Computed values

compound & case & theory & remark & lower limit of log10 of the uptake rate on TiN(100) over that on Si3N4 (150 °C) & lower limit of log10 of the uptake rate on TiN(100) over that on Si3N4 (350 °C) & upper limit of log10 of the uptake rate on TiN(100) over that on Si3N4 (150 °C) & upper limit of log10 of the uptake rate on TiN(100) over that on Si3N4 (350 °C) \\
\hline
clean TiN(100) versus NH$_2$/NH-terminated amorphous Si$_3$N$_4$ (4.3 and 4.3 nm⁻², respectively) & initial uptake of RuO4 after the inhibitor butylamine (100 Pa; a full layer wherever it stays), precursor at 10 Pa & transition-state theory on r²SCAN+rVV10 (no better than guessing on published processes) & this method missed its lab check on sticking probabilities; first steps on ideal surfaces, not a film's selectivity; one patch of a glass that a learned potential made; the limits are for a further step that takes 1 s or no time; the slab has a lower form; this approach missed its lab check on selectivity; uptake on Si3N4 may be too low; uptake on TiN(100) is rough & 7.5 & 6.4 & 10.4 & 8.4 \\